First-principles data

Formula  Space group  System  Method  Volume [Å3/atom]
VTeS  P2/m, #10  spins ferromagnetic  HSE06+D3(BJ)  20
Co2Ga3  P-3m1  -  DFT (LDA)  13